| compound | space group | functional | remark | result |
|---|---|---|---|---|
| CHC* → C2* + H* on Si-terminated HfSi(210) (b < c < a) | - | RPBE//rev-vdW-DF2 | not checked against measurements | reaction energy relative to isolated adsorbed species, without coadsorbate interactions 0.35 eV |
| cubic CaCu4In | F-43m | r²SCAN + spin-orbit coupling + Boltzmann transport | the same calculation in r2SCAN missed its lab check | electron mean free path λ at 295 K, from the ρλ product and the phonon-limited resistivity 8.12 nm; λe (current-weighted, T = 295 K) 9.25 nm |
| cubic NiSi2 | Fm-3m | r2SCAN meta-GGA | not checked against measurements | ρ₀λ figure of merit in the constant-mean-free-path approximation 13.8 ×10⁻¹⁶ Ω m² |
| gas-phase dissociative ionization e⁻ + AlH2(OMe) → AlH(OMe)⁺ + H + 2 e⁻ | - | PBE0-D3(BJ)//ωB97X-D3(BJ) | not checked against measurements | thermodynamic threshold energy at 0 K 10.32 eV |